Simulation summary

According to r2SCAN, a Zn atom (bonded to 4 O; 3.76 Å from the defect) at an O vacancy (charge 0; the missing O was bonded to 1 Ga and 2 Zn; nearest metals Ga at 1.5 Å, Zn at 1.6 Å, Zn at 1.8 Å, Zn at 2.9 Å and Zn at 3.8 Å) in a-GaZnO (Ga:Zn = 1:1) (remark: such values missed their lab check; a learned potential made the glass; the sign means little, as η is near 1) has a quadrupole coupling C_Q of ⁶⁷Zn of -10.5 MHz and a field-gradient asymmetry η of 0.93.
At the HSE06 on r2SCAN geometries level, a Zn atom (bonded to 4 O; 3.85 Å from the defect) at an O vacancy holding two H (charge 0; as two H on metals; the missing O was bonded to 2 Ga and 1 Zn; nearest metals Zn at 1.7 Å, Ga at 2.3 Å, Ga at 2.3 Å, Zn at 3.4 Å and Ga at 3.4 Å) in a-GaZnO (Ga:Zn = 1:2) (remark: such values missed their lab check; a learned potential made the glass) shows a quadrupole coupling C_Q of ⁶⁷Zn of 29.4 MHz.
At the HSE06 on r2SCAN geometries level, a Zn atom (with a share of the trapped electrons; neighbours O at 2.09, 2.10 and 2.12 Å; nearest metal Zn at 2.61 Å; 1.65 Å from the defect) at an O vacancy holding one H (charge -1; as H on metal; the missing O was bonded to 4 Zn; nearest metals Zn at 1.6 Å, Zn at 1.6 Å, Zn at 1.8 Å, Zn at 2.1 Å and Zn at 3.3 Å) in a-InZnO (In:Zn = 1:2) (remark: such values missed their lab check; a learned potential made the glass; it may ionize in a larger cell; metals trap two of the electrons, and in HSE06 such forms are almost never as stable as charge +1; the sign means little, as η is near 1) shows a quadrupole coupling C_Q of ⁶⁷Zn of -10.8 MHz and a field-gradient asymmetry η of 0.89.
At the LAK on r2SCAN geometries level, a Zn atom (bonded to 4 O at 1.92 to 2.07 Å) in amorphous oxide with a metal composition of In:Ga:Zn = 4:1:1 (pristine structure from quench run 7) (remark: such values missed their lab check; a learned potential made the glass) shows a quadrupole coupling C_Q of ⁶⁷Zn of 19.8 MHz.
According to LAK on r2SCAN geometries, a Zn atom (bonded to 4 O at 1.93 to 2.09 Å) in amorphous oxide with a metal composition of In:Ga:Zn = 1:3:6 (pristine structure from quench run 5) (remark: such values missed their lab check; a learned potential made the glass) has a quadrupole coupling C_Q of ⁶⁷Zn of 14.0 MHz.
At the LAK on r2SCAN geometries level, a Zn atom (bonded to 5 O at 1.94 to 2.23 Å) in a-InZnO (In:Zn = 1:1) (pristine structure from quench run 6) (remark: such values missed their lab check; a learned potential made the glass) shows a quadrupole coupling C_Q of ⁶⁷Zn of -17.8 MHz.
At the LAK on r2SCAN geometries level, a Zn atom (bonded to 4 O; 3.20 Å from the defect) at two interstitial H from a split H2 (charge 0; as one H on metal and a hydroxyl; the metals nearest to either H are Zn at 1.6 Å, Zn at 2.4 Å, Zn at 2.5 Å, In at 2.6 Å and In at 2.7 Å) in a-InZnO (In:Zn = 1:5) (remark: such values missed their lab check; a learned potential made the glass; includes a lasting rearrangement of the glass) shows a quadrupole coupling C_Q of ⁶⁷Zn of 28.0 MHz.
At the HSE06 on r2SCAN geometries level, a Zn atom (bonded to 3 O; to 4 O without the defect; 2.61 Å from the defect) at an O vacancy holding one H (charge +1; as H on metal; the missing O was bonded to 2 Ga and 1 Zn; nearest metals Ga at 1.9 Å, Ga at 2.0 Å, Zn at 2.6 Å, Zn at 3.0 Å and Zn at 3.4 Å) in a-GaZnO (Ga:Zn = 1:5) (remark: such values missed their lab check; a learned potential made the glass) shows a quadrupole coupling C_Q of ⁶⁷Zn of 49.6 MHz.
According to LAK on r2SCAN geometries, a Zn atom (bonded to 4 O at 1.88 to 2.09 Å) in a-GaZnO (Ga:Zn = 2:1) (pristine structure from quench run 8) (remark: such values missed their lab check; a learned potential made the glass) has a quadrupole coupling C_Q of ⁶⁷Zn of 22.9 MHz.
At the LAK on r2SCAN geometries level, a Zn atom (bonded to 4 O; 2.75 Å from the defect) at an O vacancy holding one H (charge -1; as H on metal; the missing O was bonded to 3 In and 1 Zn; nearest metals In at 1.6 Å, In at 2.0 Å, Zn at 2.3 Å, In at 2.7 Å and In at 3.6 Å) in a-InZnO (In:Zn = 1:3) (remark: such values missed their lab check; a learned potential made the glass; it may ionize in a larger cell; metals trap two of the electrons, and in HSE06 such forms are almost never as stable as charge +1) shows a quadrupole coupling C_Q of ⁶⁷Zn of 32.6 MHz.
At the r2SCAN level, a Zn atom (bonded to 4 O; 3.38 Å from the defect) at two interstitial H from a split H2 (charge 0; as one H on metal and a hydroxyl; the metals nearest to either H are In at 1.7 Å, Zn at 2.4 Å, Zn at 2.4 Å, In at 2.8 Å and Zn at 3.4 Å) in amorphous InGaZnO4 of low density (4.75 g/cm³) (remark: such values missed their lab check; a learned potential made the glass; the structure isn't a minimum in HSE06) shows a quadrupole coupling C_Q of ⁶⁷Zn of 27.7 MHz and a field-gradient asymmetry η of 0.65.
At the r2SCAN level, a Zn atom (bonded to 5 O; to 4 O without the defect; 1.94 Å from the defect) at an O vacancy (charge +2; the missing O was bonded to 1 In and 3 Zn; nearest metals Zn at 1.9 Å, Zn at 2.1 Å, In at 2.5 Å, Zn at 2.6 Å and Zn at 3.1 Å) in amorphous oxide with a metal composition of In:Ga:Zn = 2:1:3 (remark: such values missed their lab check; a learned potential made the glass) shows a quadrupole coupling C_Q of ⁶⁷Zn of 24.0 MHz and a field-gradient asymmetry η of 0.38.